| compound | symmetry | functional | remark | formation energy referenced to the Pm-3m phases of RbMgF3 and NaMgF3 [meV atom⁻¹] |
|---|---|---|---|---|
| RbNa3Mg4F12 | Im-3m, cubic | vdW-DF-cx | doubtful: it includes the strain energy of another functional's geometry | 4.322 |